| crystal | system | theory | remark | log10 of the defect's diffusivity in cm²/s (at 100 °C, Fermi level at the conduction band minimum, with trapping at charge 0) | log10 of the defect's diffusivity in cm²/s (at 200 °C, Fermi level at the conduction band minimum, with trapping at charge 0) | log10 of the defect's diffusivity in cm²/s (at 300 °C, Fermi level at the conduction band minimum, with trapping at charge 0) | log10 of the defect's diffusivity in cm²/s (at 400 °C, Fermi level at the conduction band minimum, with trapping at charge 0) |
|---|---|---|---|---|---|---|---|
| an O vacancy in amorphous InGaZnO4 | 168-atom sample no. 6 | HSE06 (relaxed in HSE06) + transition-state theory with r2SCAN prefactors | a learned potential made the glass; not checked against measurements | -19.7 | -15.7 | -13.3 | -11.6 |